crystal, space group, case, measured, method, remark, result
TaTi2Si6, "C222, No. 21", -, -, DFT (PBEsol), -, density of states within about 0.2 eV of the Fermi level 0.299 states/eV per atom
TiVSiGe, "Pm, No. 6", "(010) biaxial strain, ε = +1.6%", -, DFT-LDA, -, density of states within about 0.2 eV of the Fermi level 0.646 states/eV per atom; mean Fermi velocity 3.332 10⁵ m/s
fluorite-type cobalt disilicide, "Fm-3m, No. 225", "(110) in-plane biaxial strain of -2.25%, no out-of-plane cell relaxation", -, PET-MAD-S 1.6 (machine-learned potential), -, lowest optical phonon at the zone centre (negative if imaginary) 330.4 cm⁻¹
NiAs-type scandium monotelluride, -, -, -, PW91, -, density of states within about 0.2 eV of the Fermi level 0.839 states/eV per atom; mean Fermi velocity 2.887 10⁵ m/s
delta-tungsten mononitride, -, -, WN (phase not stated): Young's modulus = 390 GPa (single crystal), DFT (PBEsol), -, density of states within about 0.2 eV of the Fermi level 0.496 states/eV per atom; mean Fermi velocity 7.238 10⁵ m/s; shear modulus (Hill average) 181.8 GPa; Young's modulus (Hill average) 474.6 GPa; elastic constant C11 688.2 GPa; elastic constant C12 205.8 GPa
PbTiBr6, -, "sheet, uniaxial strain εxx = +0.8%, x ∥ shortest lattice vector", -, DFT-LDA, -, electron affinity 5.38 eV
PdPt2Se3, "Cmc21, No. 36", -, -, DFT (PBE), -, volume 19.3 Å³/atom
Gd2Mn2O5, Pbam, -, -, PBE+U, -, net moment 0.00 μB/atom
TiSi2C2Sn, P3m1, at 8 GPa, -, DFT (PBEsol), -, lattice constant a 3.038 Å; lattice constant c 10.08 Å; density 5.083 g/cm³; mean distance to the nearest neighbour 2.031 Å; shortest distance from C to its first shell of neighbours 1.851 Å; longest distance from C to its first shell of neighbours 1.876 Å
TiTa5Ir6, P2/m, at 12 GPa, -, PET-OMat-S (machine-learned potential), -, volume 15.3 Å³/atom
Ru2Ir5Co5, "P3m1, No. 156", "(0001) biaxial strain, ε = -2.25%", -, DFT (PBEsol), doubtful, net moment 0.59 μB/atom
In2GaAlO6, "Cm, No. 8", -, -, DFT (PBEsol), -, calculated smallest direct gap 1.922 eV
PbCd4Se5, C2/m, -, -, r2SCAN meta-GGA, -, volume 24.1 Å³/atom
GeSi2C2Sn, "Imm2, No. 44", at a pressure of 9 GPa, -, DFT (PBEsol), -, volume 14.1 Å³/atom
Ga2PSb, "P-4m2, No. 115", -, -, HSE06 hybrid DFT, -, calculated smallest direct gap 0.885 eV
TaVCo6, P-6m2, at 8 GPa, -, DFT (PBEsol), -, volume 10.7 Å³/atom